{"compound": "Σ9(114) Mo GB interstitially co-doped with O (position 1) and C (position 3)", "method": "HSE06 (VASP, on a learned potential's structure, coarse mesh)", "mean segregation energy ΔE_seg per point defect [eV]": -2.06, "boundary energy γ [J/m2]": -0.81}
{"compound": "O on Ti(0001) under +2% strain", "method": "BEEF-vdW (Quantum ESPRESSO, free layers: 2, k points: 12, layers: 4)", "ΔE_ads(O, θ = 1/4 ML) [eV]": -5.92, "differential O adsorption energy from 1/4 to 1/2 ML [eV]": -5.62}
{"compound": "the insertion of SiF2 into H3CH2Si-PH2", "method": "CCSD(T) at the basis limit", "dissociation energy of the complex back to reactants [kJ mol⁻¹]": 18.26, "ΔE‡ for insertion [kJ mol⁻¹]": 82.75, "ΔrE [kJ mol⁻¹]": -125.10}
{"compound": "a Σ7(123) grain boundary in Mo with its tight atom taken out, in a 2-fold cell", "method": "LDA (VASP, on a learned potential's structure)", "mean segregation energy ΔE_seg per point defect [eV]": -1.68, "boundary energy γ [J/m2]": 2.583}
{"compound": "second configuration of the Cu Σ19(331) GB with interstitial O at site 1", "method": "r2SCAN", "mean segregation energy ΔE_seg per point defect [eV]": -0.88, "boundary energy γ [J/m2]": 0.62, "GB expansion eGB [Å]": 0.394, "resistance-area product [fΩ m²]": 0.559}
{"compound": "oxygen adsorbed on a single atomic layer of tungsten on molybdenum (110) subjected to +1.6% strain", "method": "the mean of r2SCAN and BEEF-vdW", "ΔE_ads(O, θ = 1/4 ML) [eV]": -4.14, "out-of-plane O vibration frequency at 1/4 monolayer [cm⁻¹]": 490, "energy to exchange the top two layers with adsorbed oxygen [eV/atom]": -0.12}
{"compound": "Σ5(310) GB in Mo with O substituted at the expanded site (2× supercell)", "method": "r2SCAN (our DFT code, on a learned potential's structure, mesh ang: 32)", "mean segregation energy ΔE_seg per point defect [eV]": -1.07}
{"compound": "Σ13(510) Mo grain boundary with C at interstitial site 1 and C substituted at the tight site", "method": "PET-MAD (a learned potential)", "mean segregation energy ΔE_seg per point defect [eV]": -1.33, "boundary energy γ [J/m2]": 0, "GB expansion eGB [Å]": 0.727}